{"formula": "Sn-doped, O-deficient polar orthorhombic Pca2_1 ZrO2 with Sn on 6.25% of cation sites and uncompensated vacancies on 1.56% of O sites", "case": "fully relaxed, one Zr30Sn2O63 SQS, uniform switching through the tetragonal P4_2/nmc structure", "xc": "r²SCAN+rVV10", "remark": "this method missed its lab check; real films switch at far lower fields", "intrinsic coercive field from the path's steepest slope (forward) [MV/cm]": 7.2, "intrinsic coercive field from the path's steepest slope (backward) [MV/cm]": 4.7}
{"formula": "reaction of H3O⁺(aq) with the Ta2O5 model cluster TaO(OH)2-OTaO(OH)2 that hydrolyzes the Ta–O bond", "case": "no further explicit waters, etchant at 1 mol/L, hydrolysis", "xc": "LC-ωPBE-D3(BJ)/SMD//B3LYP-D4", "remark": "this method missed its lab check; includes the metal's uptake of water; the metal may hold too few waters; with so few waters the separated reactants lie too high, so the etchant seems too reactive; forms with a further bridge, which can be much lower, were left out", "Gibbs energy of the reactant complex relative to the separated reactants (25 °C) [kJ/mol]": -71.8, "Gibbs energy of the transition state relative to the separated reactants (Ta-O breaks, 25 °C) [kJ/mol]": -11.0, "Gibbs energy of the product complex relative to the separated reactants (25 °C) [kJ/mol]": -19.7}
{"formula": "Cu_2 on α-cristobalite SiO2(101) with 4.9 F/nm²", "case": "not reacted with the substrate", "xc": "GGA-PBEsol", "remark": "the same calculation in r2SCAN+rVV10 missed its lab check", "energy of the heaped or upright form less the flat-lying form [eV]": -0.13}
{"formula": "dissociation step *AlH(CH3)2Cl → *AlH(CH3)Cl + *CH3 on the (110) facet of IrAl terminated by both Al and Ir", "xc": "harmonic transition-state theory on rev-vdW-DF2", "remark": "this method missed its lab check on barriers; a bond is so stretched that an adsorbate may be little more than its pieces; the barrier may be far too high, as the path may not begin at the reactant's lowest pose; no saddle, as the path falls straight to the products", "log10 of the forward rate constant in s⁻¹ (200 °C)": 11.5, "log10 of the forward rate constant in s⁻¹ (300 °C)": 11.8, "log10 of the forward rate constant in s⁻¹ (400 °C)": 12.0, "log10 of the backward rate constant in s⁻¹ (300 °C, per site at unit coverages)": 7.2}
{"formula": "interstitial O at the Σ3 (111)[1-10] symmetric tilt grain boundary in CsCl-type NiAl", "case": "1.76 solute atoms per nm²", "xc": "r²SCAN + Landauer transport", "remark": "this method missed its lab check on pure metals' clean boundaries; may not be converged", "specific resistance added to the clean boundary's [fΩ m²]": 0.102, "specific resistance [fΩ m²]": 0.802, "mean electron reflection probability [%]": 46.4, "Landauer conductance per area [×10¹⁵ S/m²]": 0.5790}
{"formula": "MeCHO adsorbed on bare Cu(111)", "case": "coverage 1.14 per nm², intact", "xc": "rev-vdW-DF2", "shortest bond from adsorbate O to surface Cu [Å]": 2.19}
{"formula": "amorphous form of InGaZnO4", "case": "O atom (of a hydroxyl; neighbours Zn at 2.00 Å (which has 5 O), Zn at 2.07 Å (4 O), In at 2.16 Å (6 O); H at 0.994 Å; 0.99 Å from the defect) at interstitial H (charge +1; as a hydroxyl; nearest metals Zn at 2.3 Å, Zn at 2.4 Å, Zn at 2.5 Å, In at 2.5 Å and In at 2.7 Å)", "xc": "r²SCAN with half a core hole", "remark": "such values missed their lab check; a learned potential made the glass", "shift of the onset of the O K-edge absorption (relative to the same atom without the defect) [eV]": 2.34, "shift of the centroid of the O K-edge absorption (relative to the same atom without the defect) [eV]": 1.58}
{"formula": "amorphous In-Ga-Zn oxide (In:Ga:Zn = 1:3:2)", "case": "Ga atom (bonded to 5 O at 1.82 to 2.01 Å), defect-free, quenched sample 3", "xc": "r²SCAN with semicore states", "remark": "such values missed their lab check; a learned potential made the glass", "quadrupole coupling C_Q of ⁷¹Ga [MHz]": -18.2}
{"formula": "bare Ru(0001)", "case": "reaction Ta(NtBu)(NMe2)3 → Ta(NtBu)(NMe2)2* + NMe2* (Ta(NtBu)(NMe2)3 = (tert-butylimido)tris(dimethylamido)tantalum), 1.01 nm² cell, gas at 10 Pa", "xc": "transition-state theory on r²SCAN+rVV10", "remark": "this method missed its lab check on sticking probabilities; crowded by its periodic images; the product can fall back, so it assumes a further step that takes 1 s", "log10 of the net rate per site in s⁻¹, ignoring competing reactions (150 °C)": 4.1, "log10 of the net rate per site in s⁻¹, ignoring competing reactions (250 °C)": 3.9, "log10 of the net rate per site in s⁻¹, ignoring competing reactions (350 °C)": 3.7, "log10 of the net rate per site in s⁻¹, ignoring competing reactions (450 °C)": 3.4}
{"formula": "the reaction ring-C6* → chain-C6* on Si-terminated C54-TiSi2(111)", "case": "chain-C6: a chain of bare carbon atoms, ring-C6: a ring of bare carbon atoms", "xc": "rev-vdW-DF2", "remark": "the surface itself rearranges", "C-C distance in the transition state (breaking bond) [Å]": 2.10, "magnitude of the transition state's imaginary frequency (rigid slab) [cm-1]": 320, "net Bader charge on the adsorbate in the transition state [e]": -4.70, "zero-point correction to the forward barrier [eV]": -0.09}
{"formula": "clean Cu-terminated CuAl(20-1) surface (C2/m)", "case": "cut with its top layer 0.84 Å above the next (Al) layer, primitive surface cell, cell with β = 125°", "xc": "r²SCAN", "relaxation of the top interlayer spacing (negative if it contracts) [%]": -50.2}
{"formula": "gas-phase reaction GaF3(PMe3) → GaF3 + PMe3", "xc": "r²SCAN-D4//PBE0-D3(BJ)", "remark": "this method missed its lab check", "bond dissociation enthalpy at 298 K [kJ/mol]": 168.2}
{"formula": "In interstitial in a-SiOCN with 11% H", "case": "in charge state +1, mean value across supercells", "xc": "r²SCAN", "remark": "the glass is a bond-switching model", "Bader charge of In (at the transition state of migration) [e]": 0.79, "net spin moment (at the transition state of migration) [μB]": 0, "distance from In to its nearest atom (at the transition state of migration) [Å]": 2.44, "strain energy of the glass (at the transition state of migration) [eV]": 1.58}
{"formula": "Ti(CH3C(CH3)O) adsorbed on Al-terminated γ-TiAl(110)", "xc": "rev-vdW-DF2", "remark": "this method missed its lab check", "formation energy (against Ti(s), CH4(g), H2O(g) and H2(g)) [eV]": 1.11}
{"formula": "amorphous InZnO_x (In/Zn = 1/1)", "case": "In atom (bonded to 6 O at 2.15 to 2.31 Å), defect-free, melt-quenched sample 4", "xc": "r²SCAN with semicore states", "remark": "such values missed their lab check, which had only other elements; a learned potential made the glass", "quadrupole coupling C_Q of ¹¹⁵In [MHz]": 116}
{"formula": "magnesium aluminium oxide spinel", "case": "Na dopant on a Mg site (Na(Mg))", "xc": "HSE", "distance from the Na atom to its nearest neighbour, O (charge +1) [Å]": 2.05, "displacement of the Na atom from the lattice site (charge +1) [Å]": 0.03, "distance from the Na atom to its nearest neighbour, O (charge 0) [Å]": 2.06, "displacement of the Na atom from the lattice site (charge 0) [Å]": 0.02, "distance from the Na atom to its nearest neighbour, O (charge -1) [Å]": 2.06, "displacement of the Na atom from the lattice site (charge -1) [Å]": 0.00}
{"formula": "breaking of the Si–O bond in the SiO2 model compound Si(OSiH3)2F-OSiH3 by HF combined with ethanoic acid under aqueous conditions", "case": "associative route in 1 M pre-associated etchant with 3 extra explicit solvent waters", "xc": "PBE0-D3(BJ)/SMD//B3LYP-D4", "remark": "this method missed its lab check; the change with temperature is unreliable", "log10 of the Eyring rate per bond in s⁻¹ (80 °C, 1 mol/L of preassociated etchant)": 3.3}
{"formula": "oxygen-vacancy–nitrogen complex near the interface of an amorphous Al2O3 film on amorphous SiO2", "case": "0.6 Å into the a-Al2O3 from interface 1", "xc": "HISS", "remark": "one site in one model; includes a wider rearrangement of the stack; not checked against measurements", "binding energy (positive if bound) relative to a free N atom (Fermi level at the CBM of amorphous Al2O3) [eV]": 7.28}
{"formula": "hexagonal Al0.67Sc0.33N (layered, basal planes fixed flat) with site occupancies of 8.33% Mg (cation) and 8.33% O (anion)", "case": "σ = 0, single SQS configuration, Al28Sc16Mg4N44O4", "xc": "GGA-PBEsol", "remark": "not checked against measurements", "energy relative to the wurtzite phase [meV per formula unit]": 35.5}
{"formula": "a free-standing (100) film of 6 cation layers cut from polar orthorhombic (Pca21) ZrO2", "case": "polar axis c, 1×2 cell, bare, doped with 1 La for Zr and 1 interstitial H per 51 Å² cell, dopants in the second cation layer", "xc": "r²SCAN+rVV10", "remark": "this method missed its lab check; includes a move of the H to the surface", "segregation energy from the film's middle (negative if favorable) [eV per La]": -1.013}
{"formula": "non-polar orthorhombic (Pbcn) Hf0.5Zr0.5O2 with La on 6.25% of the cation sites and F on 3.12% of the anion sites", "case": "stress-free, one quasi-random Hf15Zr15La2O62F2 cell", "xc": "GGA-PBEsol", "remark": "not checked against measurements", "energy relative to the polar Pca21 phase [meV per formula unit]": 74.6}
{"formula": "SF6 adsorbed on hydroxylated α-Al2O3(0001), with 15.3 bridging OH per nm²", "case": "coverage 0.73 per nm², intact", "xc": "RPBE-D3//r²SCAN+rVV10", "remark": "not checked against measurements", "adsorption energy (negative if bound) [eV]": -0.24}
{"formula": "monoclinic zirconium(IV) oxide", "case": "Si interstitial (Si(i)), chemical potentials referenced to the elemental phases", "xc": "r²SCAN with HSE06 band edges", "remark": "a lower state may be missing; an unsure finite-size correction; not checked against measurements", "formation energy with Fermi level in mid gap [eV]": -0.28, "most stable charge with Fermi level in mid gap [e]": 4}
{"formula": "bare Si(100), with buckled dimers (p(2×2))", "case": "band of the N-C stretch of CH2 bonded to C and N (mixed with the rock of CH3 bonded to C; the lower in wavenumber of 2 such; 2 modes per cell) at the reacting site after the step Hf(NEtMe)4 → Hf(NEtMe)3* + NEtMe*, 1.2 nm² cell", "xc": "GGA-PBEsol", "remark": "the product may have lower forms", "mean length of the stretching bonds [Å]": 1.473}
{"formula": "bare TiN(100)", "case": "ordered monolayer of the carboxylic acid C11H5F17O2 (R-COOH → RCOO* + ½ H2, R = 1H,1H,2H,2H-perfluorodecyl), 3.2 molecules per nm², 2 per cell", "xc": "BEEF-vdW on rev-vdW-DF2 geometries", "remark": "not checked against measurements", "reaction energy per molecule (from the uncoated surface and the gas, negative if favourable) [eV]": -2.90, "work function of the uncoated surface [eV]": 3.14}
{"formula": "amorphous Si28B6P4O75 (BPSG, 3 B : 2 P : 14 Si)", "case": "reaction B-O + H2 → B-H + H-O of one molecule with one B-O bond, one site selected for a low-lying product, d(B–O) = 1.36 Å, ∠B–O–Si = 149°, attacked B with 3 O neighbors, leaving O with 1 B and 1 Si", "xc": "transition-state theory on r²SCAN+rVV10", "remark": "not checked against measurements; the glass is a bond-switching model; no tunnelling or back reaction", "log10 of the prefactor in s⁻¹ (including the zero-point term, 25 °C)": 10.5, "log10 of the rate constant in s⁻¹ (once the molecule is beside the bond, 400 °C)": -5.7, "log10 of the rate per bond in s⁻¹ (in equilibrium with the gas at 1 bar, 400 °C)": -9.5, "log10 of the prefactor in s⁻¹ (including the zero-point term, 400 °C)": 10.5, "log10 of the rate constant in s⁻¹ (once the molecule is beside the bond, 900 °C)": 1.1, "log10 of the rate per bond in s⁻¹ (in equilibrium with the gas at 1 bar, 900 °C)": -2.7}
{"formula": "fluorite CoSi2 Σ11 (113)[1-10] STGB containing S substituted for Co", "case": "solute coverage of 1.07 nm⁻²", "xc": "r²SCAN", "shortest S-Si distance [Å]": 2.18, "shortest S-Co distance [Å]": 2.23, "expansion normal to the boundary, relative to the clean one [Å]": 0.09}
{"formula": "cubic SrTiO3", "sg": "Pm-3m", "case": "B on Sr's site, with the pure elements as reservoirs", "xc": "r²SCAN with HSE06 band edges", "remark": "not checked against measurements", "formation energy with Fermi level in mid gap [eV]": 2.55, "most stable charge with Fermi level in mid gap [e]": 1}
{"formula": "adsorbed H2 on Mo(110) with preadsorbed CH2CHCH2 at 1.8 per nm²", "case": "1.12 nm² surface supercell", "xc": "optB88-vdW//rev-vdW-DF2", "remark": "the same calculation in rev-vdW-DF2 missed its lab check on clean surfaces", "adsorption energy (negative if bound) [eV]": -0.34}
{"formula": "Si dangling bond back-bonded to two O atoms and one Si atom near the SiO2/Si0.75Ge0.25(110) interface (Si0.75Ge0.25 strained to Si)", "case": "1.4 Å into the amorphous SiO2 from interface 1, total charge 0, reaction: Si-H + H2O → Si-OH + H2", "xc": "RPBE", "remark": "one path at one site in one model; not checked against measurements", "energy of the initial state relative to the neutral passivated site alone and H2O in the gas [eV]": 0.20, "energy of the transition state relative to the neutral passivated site alone and H2O in the gas [eV]": 1.86}
{"formula": "gas-phase formation of TiHCl3 and BH2CH3 from Ti(CH3)Cl3 and BH3 via ligand exchange", "xc": "transition-state theory with Eckart tunneling on ωB97M-V//ωB97X-D3(BJ)", "remark": "not checked against measurements; part of the path wasn't followed, so the barrier may be higher; overstated, as the saddle lies below the reactants; the pair may be trapped as a complex", "log10 of the reaction probability per collision (100 °C, high-pressure limit)": -4.6, "log10 of the reaction probability per collision (200 °C, high-pressure limit)": -4.3, "log10 of the reaction probability per collision (300 °C, high-pressure limit)": -4.2, "log10 of the reaction probability per collision (400 °C, high-pressure limit)": -4.0}
{"formula": "aqueous [Cu(H2NSO3)(H2O)5]⁺", "case": "octahedral, doublet, ligand bound by 1 amide N; ligand, in any protonation state: sulfamate", "xc": "ωB97M-V/SMD//B3LYP-D4 with no outer waters", "intrinsic atomic orbital charge on Cu [e]": 1.44, "intrinsic atomic orbital charge on the H2NSO3 ligand [e]": -0.74, "mean intrinsic atomic orbital charge per water ligand [e]": 0.06, "intrinsic atomic orbital charge on the most positive H [e]": 0.440, "spin population on Cu": 0.78}